First-principles data

Q: What does HSE give for InP?
A: The calculated direct gap Eg^dir is 1.36 eV, the mass density is 4.70 g/cm^3 and the energy relative to competing phases is -260 meV per atom.
Measurements on it find a band gap of 1.34 eV (cubic, 293 K) and a density of 4810 kg/m³ (zincblende, 298 K).